Calculated properties

r²SCAN gives Mg5Ag (#123) a bare plasma frequency ω_pl of 7.32 eV, an rms electron group velocity at E_F of 11.5 ×10⁵ m/s, a resistivity–mean free path product (ρλ) of 11.0 ×10⁻¹⁶ Ω m², a lowest plasma frequency ω_p of 7.15 eV, a maximum plasma frequency of 7.66 eV and a figure of merit ρλ along the optimal transport axis of 10.8 ×10⁻¹⁶ Ω m².
r²SCAN predicts that Y4Ag3Au2 (#164) has a bare plasma frequency ω_pl of 3.35 eV, an rms electron group velocity at E_F of 3.71 ×10⁵ m/s, a resistivity–mean free path product (ρλ) of 17.8 ×10⁻¹⁶ Ω m², a lowest plasma frequency ω_p of 3.17 eV, a maximum plasma frequency of 3.44 eV and a figure of merit ρλ along the optimal transport axis of 17.4 ×10⁻¹⁶ Ω m².
r²SCAN gives Cu6MnWSe8 (#115) a bare plasma frequency ω_pl of 0.92 eV, an rms electron group velocity at E_F of 1.89 ×10⁵ m/s, a resistivity–mean free path product (ρλ) of 123 ×10⁻¹⁶ Ω m², a lowest plasma frequency ω_p of 0.49 eV, a maximum plasma frequency of 1.07 eV and a figure of merit ρλ along the optimal transport axis of 97.0 ×10⁻¹⁶ Ω m².
r²SCAN predicts that Sr2CuIn (#38) has a bare plasma frequency ω_pl of 3.74 eV, an rms electron group velocity at E_F of 4.78 ×10⁵ m/s, a resistivity–mean free path product (ρλ) of 18.3 ×10⁻¹⁶ Ω m², a lowest plasma frequency ω_p of 2.06 eV, a maximum plasma frequency of 5.13 eV and a figure of merit ρλ along the optimal transport axis of 10.9 ×10⁻¹⁶ Ω m².
r²SCAN predicts that Sr2Pd4InGe3 (#115) has a bare plasma frequency ω_pl of 4.61 eV, an rms electron group velocity at E_F of 5.77 ×10⁵ m/s, a resistivity–mean free path product (ρλ) of 13.8 ×10⁻¹⁶ Ω m², a lowest plasma frequency ω_p of 3.39 eV, a maximum plasma frequency of 5.10 eV and a figure of merit ρλ along the optimal transport axis of 11.0 ×10⁻¹⁶ Ω m².
r²SCAN predicts that Ta5Nb4Au2 (#2) has a bare plasma frequency ω_pl of 3.41 eV, an rms electron group velocity at E_F of 3.02 ×10⁵ m/s, a resistivity–mean free path product (ρλ) of 14.2 ×10⁻¹⁶ Ω m², a lowest plasma frequency ω_p of 2.95 eV, a maximum plasma frequency of 3.93 eV and a figure of merit ρλ along the optimal transport axis of 11.1 ×10⁻¹⁶ Ω m².
r²SCAN predicts that Zn3Ga4Al2 (#156) has a bare plasma frequency ω_pl of 9.45 eV, an rms electron group velocity at E_F of 12.9 ×10⁵ m/s and a resistivity–mean free path product (ρλ) of 7.65 ×10⁻¹⁶ Ω m².
r²SCAN gives La2Pd4InSb3 (#115) a bare plasma frequency ω_pl of 3.97 eV, an rms electron group velocity at E_F of 5.96 ×10⁵ m/s, a resistivity–mean free path product (ρλ) of 19.6 ×10⁻¹⁶ Ω m², a lowest plasma frequency ω_p of 3.31 eV, a maximum plasma frequency of 4.27 eV and a figure of merit ρλ along the optimal transport axis of 17.0 ×10⁻¹⁶ Ω m².
r²SCAN predicts that ThNiSiH (P3m1) has a bare plasma frequency ω_pl of 3.71 eV, an rms electron group velocity at E_F of 4.40 ×10⁵ m/s, a resistivity–mean free path product (ρλ) of 17.2 ×10⁻¹⁶ Ω m², a lowest plasma frequency ω_p of 3.14 eV, a maximum plasma frequency of 4.65 eV and a figure of merit ρλ along the optimal transport axis of 11.2 ×10⁻¹⁶ Ω m².
r²SCAN predicts that CuSb (#63) has a bare plasma frequency ω_pl of 6.21 eV, an rms electron group velocity at E_F of 10.3 ×10⁵ m/s, a resistivity–mean free path product (ρλ) of 14.1 ×10⁻¹⁶ Ω m², a lowest plasma frequency ω_p of 3.12 eV, a maximum plasma frequency of 8.25 eV and a figure of merit ρλ along the optimal transport axis of 8.39 ×10⁻¹⁶ Ω m².
r²SCAN predicts that RhPt2Ge4 (#12) has a bare plasma frequency ω_pl of 3.61 eV, an rms electron group velocity at E_F of 6.21 ×10⁵ m/s, a resistivity–mean free path product (ρλ) of 24.6 ×10⁻¹⁶ Ω m², a lowest plasma frequency ω_p of 2.40 eV, a maximum plasma frequency of 4.62 eV and a figure of merit ρλ along the optimal transport axis of 15.6 ×10⁻¹⁶ Ω m².
r²SCAN+rVV10 gives Ta2PtSe6 (#12) a bare plasma frequency ω_pl of 2.37 eV, an rms electron group velocity at E_F of 4.10 ×10⁵ m/s, a resistivity–mean free path product (ρλ) of 38.7 ×10⁻¹⁶ Ω m², a lowest plasma frequency ω_p of 0.79 eV, a maximum plasma frequency of 3.35 eV and a figure of merit ρλ along the optimal transport axis of 21.5 ×10⁻¹⁶ Ω m².
r²SCAN predicts that Ca2Ni2Sn (#71) has a bare plasma frequency ω_pl of 3.91 eV, an rms electron group velocity at E_F of 4.29 ×10⁵ m/s, a resistivity–mean free path product (ρλ) of 15.9 ×10⁻¹⁶ Ω m², a lowest plasma frequency ω_p of 1.97 eV, a maximum plasma frequency of 5.85 eV and a figure of merit ρλ along the optimal transport axis of 8.13 ×10⁻¹⁶ Ω m².
r²SCAN predicts that Sc3VFe8 (#160) has a bare plasma frequency ω_pl of 3.31 eV, an rms electron group velocity at E_F of 3.43 ×10⁵ m/s, a resistivity–mean free path product (ρλ) of 18.8 ×10⁻¹⁶ Ω m², a lowest plasma frequency ω_p of 3.29 eV, a maximum plasma frequency of 3.32 eV and a figure of merit ρλ along the optimal transport axis of 18.5 ×10⁻¹⁶ Ω m².
r²SCAN predicts that BiZrIrO6 (P-31c) has a bare plasma frequency ω_pl of 1.07 eV, an rms electron group velocity at E_F of 1.59 ×10⁵ m/s, a resistivity–mean free path product (ρλ) of 73.4 ×10⁻¹⁶ Ω m², a lowest plasma frequency ω_p of 0.99 eV, a maximum plasma frequency of 1.20 eV and a figure of merit ρλ along the optimal transport axis of 59.4 ×10⁻¹⁶ Ω m².
r²SCAN predicts that Sc5HfPd4 (P4/mmm) has a bare plasma frequency ω_pl of 4.56 eV, an rms electron group velocity at E_F of 4.68 ×10⁵ m/s, a resistivity–mean free path product (ρλ) of 11.9 ×10⁻¹⁶ Ω m², a lowest plasma frequency ω_p of 2.60 eV, a maximum plasma frequency of 5.27 eV and a figure of merit ρλ along the optimal transport axis of 9.31 ×10⁻¹⁶ Ω m².
r²SCAN gives MnAg2Au (#139) a bare plasma frequency ω_pl of 4.80 eV, an rms electron group velocity at E_F of 7.01 ×10⁵ m/s, a resistivity–mean free path product (ρλ) of 16.0 ×10⁻¹⁶ Ω m², a lowest plasma frequency ω_p of 4.67 eV, a maximum plasma frequency of 5.05 eV and a figure of merit ρλ along the optimal transport axis of 14.4 ×10⁻¹⁶ Ω m².
r²SCAN+rVV10 gives AuSb3 (Cmmm) a bare plasma frequency ω_pl of 8.88 eV, an rms electron group velocity at E_F of 12.9 ×10⁵ m/s, a resistivity–mean free path product (ρλ) of 8.42 ×10⁻¹⁶ Ω m², a lowest plasma frequency ω_p of 8.17 eV, a maximum plasma frequency of 9.39 eV and a figure of merit ρλ along the optimal transport axis of 7.67 ×10⁻¹⁶ Ω m².
r²SCAN+rVV10 gives Bi2In2Se5 (#164) a bare plasma frequency ω_pl of 1.54 eV, an rms electron group velocity at E_F of 3.89 ×10⁵ m/s, a resistivity–mean free path product (ρλ) of 84.9 ×10⁻¹⁶ Ω m², a lowest plasma frequency ω_p of 1.01 eV, a maximum plasma frequency of 1.75 eV and a figure of merit ρλ along the optimal transport axis of 67.7 ×10⁻¹⁶ Ω m².
r²SCAN gives Pd3AgZn12 (P4/mmm) a bare plasma frequency ω_pl of 8.17 eV, an rms electron group velocity at E_F of 11.8 ×10⁵ m/s, a resistivity–mean free path product (ρλ) of 9.00 ×10⁻¹⁶ Ω m², a lowest plasma frequency ω_p of 8.00 eV, a maximum plasma frequency of 8.25 eV and a figure of merit ρλ along the optimal transport axis of 8.79 ×10⁻¹⁶ Ω m².
r²SCAN gives PaIrAl (P-62m) a bare plasma frequency ω_pl of 2.27 eV, an rms electron group velocity at E_F of 2.91 ×10⁵ m/s, a resistivity–mean free path product (ρλ) of 32.0 ×10⁻¹⁶ Ω m², a lowest plasma frequency ω_p of 1.88 eV, a maximum plasma frequency of 2.90 eV and a figure of merit ρλ along the optimal transport axis of 19.1 ×10⁻¹⁶ Ω m².
r²SCAN+rVV10 predicts that Ca2PdBi2 (#12) has a bare plasma frequency ω_pl of 2.96 eV, an rms electron group velocity at E_F of 4.96 ×10⁵ m/s, a resistivity–mean free path product (ρλ) of 29.7 ×10⁻¹⁶ Ω m², a lowest plasma frequency ω_p of 1.99 eV, a maximum plasma frequency of 3.38 eV and a figure of merit ρλ along the optimal transport axis of 22.2 ×10⁻¹⁶ Ω m².
r²SCAN predicts that Ca4PdGa3 (#25) has a bare plasma frequency ω_pl of 3.41 eV, an rms electron group velocity at E_F of 4.65 ×10⁵ m/s, a resistivity–mean free path product (ρλ) of 21.5 ×10⁻¹⁶ Ω m², a lowest plasma frequency ω_p of 1.77 eV, a maximum plasma frequency of 4.55 eV and a figure of merit ρλ along the optimal transport axis of 13.0 ×10⁻¹⁶ Ω m².
r²SCAN gives RuAuAl2 (#65) a bare plasma frequency ω_pl of 5.84 eV, an rms electron group velocity at E_F of 7.69 ×10⁵ m/s, a resistivity–mean free path product (ρλ) of 11.6 ×10⁻¹⁶ Ω m², a lowest plasma frequency ω_p of 4.61 eV, a maximum plasma frequency of 7.34 eV and a figure of merit ρλ along the optimal transport axis of 7.24 ×10⁻¹⁶ Ω m².
r²SCAN+rVV10 predicts that SrMgSb2 (#62) has a bare plasma frequency ω_pl of 0.88 eV, an rms electron group velocity at E_F of 4.28 ×10⁵ m/s, a resistivity–mean free path product (ρλ) of 437 ×10⁻¹⁶ Ω m², a lowest plasma frequency ω_p of 0.12 eV, a maximum plasma frequency of 1.40 eV and a figure of merit ρλ along the optimal transport axis of 199 ×10⁻¹⁶ Ω m².
r²SCAN gives Zr2Zn (#63) a bare plasma frequency ω_pl of 3.29 eV, an rms electron group velocity at E_F of 3.42 ×10⁵ m/s, a resistivity–mean free path product (ρλ) of 16.6 ×10⁻¹⁶ Ω m², a lowest plasma frequency ω_p of 2.90 eV, a maximum plasma frequency of 3.54 eV and a figure of merit ρλ along the optimal transport axis of 15.2 ×10⁻¹⁶ Ω m².
r²SCAN gives Mg7Ni2In2 (#71) a bare plasma frequency ω_pl of 5.53 eV, an rms electron group velocity at E_F of 8.46 ×10⁵ m/s, a resistivity–mean free path product (ρλ) of 14.2 ×10⁻¹⁶ Ω m², a lowest plasma frequency ω_p of 5.16 eV, a maximum plasma frequency of 5.90 eV and a figure of merit ρλ along the optimal transport axis of 12.5 ×10⁻¹⁶ Ω m².
r²SCAN predicts that PdAu5Zn6 (#65) has a bare plasma frequency ω_pl of 8.49 eV, an rms electron group velocity at E_F of 12.9 ×10⁵ m/s, a resistivity–mean free path product (ρλ) of 9.10 ×10⁻¹⁶ Ω m², a lowest plasma frequency ω_p of 8.23 eV, a maximum plasma frequency of 8.69 eV and a figure of merit ρλ along the optimal transport axis of 8.68 ×10⁻¹⁶ Ω m².
r²SCAN gives Ti6ZnC4 (#63) a bare plasma frequency ω_pl of 2.76 eV, an rms electron group velocity at E_F of 3.18 ×10⁵ m/s, a resistivity–mean free path product (ρλ) of 21.6 ×10⁻¹⁶ Ω m², a lowest plasma frequency ω_p of 1.91 eV, a maximum plasma frequency of 3.53 eV and a figure of merit ρλ along the optimal transport axis of 13.5 ×10⁻¹⁶ Ω m².
r²SCAN predicts that Sr2Pt4Si3Sb (#115) has a bare plasma frequency ω_pl of 4.64 eV, an rms electron group velocity at E_F of 6.23 ×10⁵ m/s, a resistivity–mean free path product (ρλ) of 14.8 ×10⁻¹⁶ Ω m², a lowest plasma frequency ω_p of 2.41 eV, a maximum plasma frequency of 5.42 eV and a figure of merit ρλ along the optimal transport axis of 10.7 ×10⁻¹⁶ Ω m².
r²SCAN predicts that Co2NiPtN (#123) has a bare plasma frequency ω_pl of 3.29 eV, an rms electron group velocity at E_F of 2.34 ×10⁵ m/s, a resistivity–mean free path product (ρλ) of 13.1 ×10⁻¹⁶ Ω m², a lowest plasma frequency ω_p of 3.23 eV, a maximum plasma frequency of 3.33 eV and a figure of merit ρλ along the optimal transport axis of 12.5 ×10⁻¹⁶ Ω m².
r²SCAN predicts that PdCu5Zn6 (#65) has a bare plasma frequency ω_pl of 8.18 eV, an rms electron group velocity at E_F of 11.4 ×10⁵ m/s, a resistivity–mean free path product (ρλ) of 8.57 ×10⁻¹⁶ Ω m², a lowest plasma frequency ω_p of 7.80 eV, a maximum plasma frequency of 8.61 eV and a figure of merit ρλ along the optimal transport axis of 7.71 ×10⁻¹⁶ Ω m².